Ru3Rh (space group P-6m2) was studied in DFT-HSE06, where its elastic constant C33 equals 686.1 GPa, its elastic constant C44 equals 165.8 GPa and its polycrystalline Poisson's ratio ν (Hill average) equals 0.267. Within SOGGA, neutral H at an interstitial site in SrPd2Ga (space group P6_3/mmc) (pure-element reservoirs, 32-atom supercell) (remark: doubtful: it includes the strain energy of another functional's geometry) is found to have an energy of formation of -0.59 eV. Within DFT (LDA), the rutile-type silicon dioxide (100) surface (10.5 Å thin film) (remark: doubtful: it includes the strain energy of another functional's geometry) is found to have an E_surf of 1.67 J/m^2. Experimentally, SiO2 (phase not stated) has a mean surface energy of 0.287 J/m². Substitutional In on the Cd site (site 2 of 3) in ordered Mg0.5Cd0.5S (space group P3m1) (sublattice concentration 1/9) was studied in DFT-HSE06, where its theoretical maximum gap around the Fermi energy equals 2.380 eV and its theoretical gap between the highest occupied and lowest unoccupied levels equals 0.000 eV. VMoNi14 (space group Imm2) was studied in N12, where its electronic DOS in a window of about ±0.4 eV centered on the Fermi energy equals 1.465 states/eV per atom. TaWSSe3 (space group P-6m2) was studied in optPBE-vdW, where its electronic DOS in a window of about ±0.4 eV centered on the Fermi energy equals 0.425 states/eV per atom. An isolated sheet of CoSb2F12 (cobalt(II) hexafluoroantimonate) (space group P-1) (1 layer thick) was studied in DFT-HSE06, where its maximum local spin moment equals 2.746 μB. Within DFT-HSE06, Li substituting for Cd in NaTlCdTe2 (space group C2/m) (1 in 6) (remark: doubtful: it includes the strain energy of another functional's geometry) is found to have a ΔE_sub of 0.04 eV. Ba2Pd2SeS3 (space group Pm) was studied in DFT-r2SCAN, where its formation energy from the elements equals -1.43 eV per atom. Within SCAN, BaSrNiPtPb6 (space group Amm2) is found to have an electronic DOS in a window of about ±0.4 eV centered on the Fermi energy of 0.416 states/eV per atom. Within DFT-r2SCAN, MgHgPbGeAs4 (space group C2) is found to have a mean atomic volume of 27.3 Å³ per atom. Substitutional In on the Ti site in ordered SrHf0.5Ti0.5O3 (space group C2/m) (sublattice concentration 1/4) was studied in DFT-r2SCAN, where its ΔE_sub equals 7.45 eV.